{"formula": "rhombohedral Lu6MoO12", "case": "temperature: 900, bands: hse06, carriers: electrons, doping: 19", "xc": "perturbation theory (r²SCAN)", "high-frequency dielectric constant used as input to AMSET": 4.7}
{"formula": "Cl1 S1 Sr1", "sg": "Immm", "xc": "perturbation theory (r²SCAN+U)", "high-frequency dielectric constant used as input to AMSET": 3.3}
{"formula": "Mg3 N4 W1", "sg": "Pmn2_1", "xc": "perturbation theory (r²SCAN)", "high-frequency dielectric constant used as input to AMSET": 4.6}
{"formula": "Mg3SbN", "sg": "Pm-3m", "xc": "perturbation theory (r²SCAN)", "high-frequency dielectric constant used as input to AMSET": 10.4}
{"formula": "Al1 Cs1 O8 Se2", "sg": "P-3", "xc": "perturbation theory (r²SCAN)", "high-frequency dielectric constant used as input to AMSET": 2.6}
{"formula": "F4 La1 Tl1", "sg": "Pnma", "case": "temperature: 900, bands: hse06, carriers: electrons, doping: 19", "xc": "perturbation theory (r²SCAN)", "high-frequency dielectric constant used as input to AMSET": 3.1}
{"formula": "Rh1 S1 Sn1", "sg": "P2_1/c", "xc": "perturbation theory (r²SCAN)", "high-frequency dielectric constant used as input to AMSET": 22.6}
{"formula": "ordered Mg0.25Cd0.75Se", "sg": "P-43m", "xc": "perturbation theory (r²SCAN)", "high-frequency dielectric constant used as input to AMSET": 5.7}
{"formula": "CaCu2O4", "sg": "I41/a", "xc": "perturbation theory (r²SCAN)", "high-frequency dielectric constant used as input to AMSET": 8.1}
{"formula": "monoclinic Ag3VO4", "xc": "perturbation theory (r²SCAN)", "high-frequency dielectric constant used as input to AMSET": 5.7}
{"formula": "ordered Mg0.25Cd0.75Te", "sg": "Amm2", "xc": "perturbation theory (r²SCAN)", "high-frequency dielectric constant used as input to AMSET": 6.7}
{"formula": "In1 Rb1 Te2", "sg": "I4/mcm", "xc": "perturbation theory (r²SCAN)", "high-frequency dielectric constant used as input to AMSET": 6.4}
{"formula": "As1 Br1 Ca2", "sg": "R-3m", "xc": "perturbation theory (r²SCAN)", "high-frequency dielectric constant used as input to AMSET": 5.4}
{"formula": "chalcopyrite CdGeP2", "sg": "I-42d", "case": "temperature: 600, bands: hse06, carriers: electrons, doping: 19", "xc": "perturbation theory (r²SCAN)", "high-frequency dielectric constant used as input to AMSET": 10.8}
{"formula": "BiInSe3", "sg": "R3m", "xc": "perturbation theory (r²SCAN)", "high-frequency dielectric constant used as input to AMSET": 12.0}
{"formula": "Ba1 Cu2 Ge1 Se4", "sg": "P3_121", "xc": "perturbation theory (r²SCAN)", "high-frequency dielectric constant used as input to AMSET": 8.8}
{"formula": "BaHgO2", "sg": "R-3m", "case": "temperature: 300, bands: hse06, carriers: electrons, doping: 19", "xc": "perturbation theory (r²SCAN)", "high-frequency dielectric constant used as input to AMSET": 3.5}
{"formula": "Se7 Sr3 Th1", "sg": "Imm2", "xc": "perturbation theory (r²SCAN)", "high-frequency dielectric constant used as input to AMSET": 6.1}
{"formula": "CaHgO2", "sg": "R-3m", "case": "temperature: 300, bands: hse06, carriers: electrons, doping: 19", "xc": "perturbation theory (r²SCAN)", "high-frequency dielectric constant used as input to AMSET": 4.0}
{"formula": "Bi1 Ru1 Te1", "sg": "P2_1/c", "xc": "perturbation theory (r²SCAN)", "high-frequency dielectric constant used as input to AMSET": 24.9}
{"formula": "C3 Sc4", "sg": "I-43d", "case": "temperature: 300, bands: hse06, carriers: electrons, doping: 19", "xc": "perturbation theory (r²SCAN)", "high-frequency dielectric constant used as input to AMSET": 16.5}
{"formula": "Bi1 O4 Ta1", "sg": "Pnna", "case": "temperature: 600, bands: hse06, carriers: electrons, doping: 19", "xc": "perturbation theory (r²SCAN)", "high-frequency dielectric constant used as input to AMSET": 5.4}
{"formula": "Ag1 Cu1 Si1 Te4 Zn1", "sg": "I-4", "case": "temperature: 600, bands: hse06, carriers: holes, doping: 19", "xc": "perturbation theory (r²SCAN)", "high-frequency dielectric constant used as input to AMSET": 10.0}
{"formula": "Ge1 I2 Sc2", "sg": "R-3m", "xc": "perturbation theory (r²SCAN)", "high-frequency dielectric constant used as input to AMSET": 11.9}
{"formula": "kyawthuite (BiSbO4)", "sg": "C2/c", "xc": "perturbation theory (r²SCAN)", "high-frequency dielectric constant used as input to AMSET": 5.0}
{"formula": "ordered Cs0.5Na0.5GaH4", "sg": "R-3", "xc": "perturbation theory (r²SCAN)", "high-frequency dielectric constant used as input to AMSET": 2.6}
{"formula": "Cu3 Rb1 Se2", "sg": "P-3m1", "xc": "perturbation theory (r²SCAN)", "high-frequency dielectric constant used as input to AMSET": 5.3}
{"formula": "Au3 K2 P2 Rb1", "sg": "R-3m", "xc": "perturbation theory (r²SCAN)", "high-frequency dielectric constant used as input to AMSET": 7.7}
{"formula": "tetradymite-type Sb2Te2S", "sg": "R-3m", "case": "temperature: 600, bands: hse06, carriers: electrons, doping: 19", "xc": "perturbation theory (r²SCAN)", "high-frequency dielectric constant used as input to AMSET": 21.1}
{"formula": "ordered Mg0.5Cd0.5O", "sg": "R-3m", "xc": "perturbation theory (r²SCAN)", "high-frequency dielectric constant used as input to AMSET": 4.2}
{"formula": "ordered Mg0.5Cd0.5GeAs2", "sg": "I-4", "case": "temperature: 900, bands: hse06, carriers: electrons, doping: 19", "xc": "perturbation theory (r²SCAN)", "high-frequency dielectric constant used as input to AMSET": 11.8}
{"formula": "As1 Au1 S1", "sg": "Pca2_1", "xc": "perturbation theory (r²SCAN)", "high-frequency dielectric constant used as input to AMSET": 13.8}